Calculated properties

* N on O's site in amorphous In-Ga-Zn oxide (In:Ga:Zn = 1:3:2), at an O site originally bonded to Ga at 1.84 Å, Ga at 1.85 Å, Zn at 1.99 Å, Fermi level at the conduction band minimum, against ½N2 and ½O2: HISS (remark: a learned potential made the glass; not checked against measurements, and a related check on crystals missed; one site in one model) formation energy (charge +1) 6.36 eV, formation energy (charge -1) 3.52 eV
* CH₃CHCH/W(110): r²SCAN+rVV10//rev-vdW-DF2 (remark: the same calculation in rev-vdW-DF2 missed its lab check; some starts fell apart, so it may be short-lived) formation energy (against CH4(g) and H2(g)) 1.09 eV
* SiFI₂ surface species on a NbSi₂(101̄2) slab with silicon termination: RPBE//rev-vdW-DF2 (remark: the same calculation in rev-vdW-DF2 missed its lab check; some starts fell apart, so it may be short-lived) formation energy (against HF(g), SiH4(g), HI(g) and H2(g)) -2.60 eV
* F_i in low-density a-InGaZnO₄ (ρ = 5.24 g/cm³), fluoride when the charge is -1, F bridging Ga, In and In at 1.96, 2.38 and 2.54 Å respectively, Fermi level at the CB minimum, chemical potential set by ½F₂: DD-PBE0 (remark: a learned potential made the glass; not checked against measurements; one site in one model) formation energy (charge -1) -3.75 eV
* adsorbed NH₂ on Rh(111) with preadsorbed NH at 4.0 per nm², surface cell area 1.01 nm²: optB88-vdW//rev-vdW-DF2 (remark: the same calculation in rev-vdW-DF2 missed its lab check on clean surfaces) formation energy (against NH3(g) and H2(g)) -0.24 eV, change in adsorption energy from the clean surface (positive if weaker) 0.24 eV
* CHCHCHC adsorbed on Ru(0001): optB88-vdW//rev-vdW-DF2 (remark: the same calculation in rev-vdW-DF2 missed its lab check) formation energy (against CH4(g) and H2(g)) 3.21 eV
* CH3C(CH2)(CH3)N adsorbed on Mo/Si-terminated tetragonal MoSi2(110): r²SCAN+rVV10//rev-vdW-DF2 (remark: the same calculation in rev-vdW-DF2 missed its lab check) formation energy (against CH4(g), NH3(g) and H2(g)) 2.34 eV
* CH₂CCHC(ads) on CoSi₂(110) with Co/Si termination: rev-vdW-DF2 (remark: this method missed its lab check) formation energy (against CH4(g) and H2(g)) 4.67 eV
* SiClCH₂CHCH₂ adsorbed on Si-terminated IrSi(011) (axes b < a < c): RPBE//rev-vdW-DF2 (remark: the same calculation in rev-vdW-DF2 missed its lab check) formation energy (against CH4(g), SiH4(g), HCl(g) and H2(g)) 1.56 eV
* fluorine incorporated in place of oxygen in an amorphous In-Ga-O network (In-to-Ga ratio of 1 to 1), at an O site originally bonded to Ga at 1.82 Å, In at 2.03 Å, Ga at 2.11 Å, Fermi level at the conduction band minimum, against ½F2 and ½O2: r2SCAN (remark: a learned potential made the glass; not checked against measurements; one site in one model) formation energy (charge +1) -1.08 eV
* Ta((CH3)3CNH2)(NH2) adsorbed on N-terminated ε-TaN(10-11): RPBE//rev-vdW-DF2 (remark: the same calculation in rev-vdW-DF2 missed its lab check) formation energy (against Ta(s), CH4(g), NH3(g) and H2(g)) 2.32 eV
* nitrogen substituting for oxygen in amorphous indium gallium zinc oxide (In:Ga:Zn = 1:1:2), at an O site with original bond lengths of 1.86 and 1.88 Å (Ga–O) and 1.99 Å (Zn–O), EF at the CBM, relative to ½N₂ and ½O₂: HSE06 (remark: a learned potential made the glass; not checked against measurements, and a related check on crystals missed; a single hole may be bound too weakly; one site in one model) formation energy (charge 0) 4.49 eV
* AlF₂/Mo(111): RPBE//rev-vdW-DF2 (remark: the same calculation in rev-vdW-DF2 missed its lab check) formation energy (against Al(s), HF(g) and H2(g)) -4.25 eV
* Al(CH3)2Cp adsorbed on Al/Co-terminated CoAl(110): RPBE//rev-vdW-DF2 (remark: the same calculation in rev-vdW-DF2 missed its lab check; some starts fell apart, so it may be short-lived) formation energy (against Al(CH3)2Cp(g)) 0.13 eV, formation energy (against Al(s), CH4(g) and H2(g)) 7.94 eV
* an O vacancy near the interface of amorphous Hf0.5Zr0.5O2 on amorphous SiO2, 2.7 Å into the amorphous Hf0.5Zr0.5O2 from interface 1, at a site bonded to 2 Hf + 1 Zr, Fermi level at the VBM of amorphous Hf0.5Zr0.5O2, against O2 molecules: r2SCAN (remark: one site in one model; not checked against measurements) formation energy (charge 0) 6.61 eV
* NH adsorbate on a Si/Ti-terminated (131) slab of C54-type TiSi₂ (bulk axes a < b < c): RPBE//rev-vdW-DF2 (remark: the same calculation in rev-vdW-DF2 missed its lab check) formation energy (against NH3(g) and H2(g)) -0.79 eV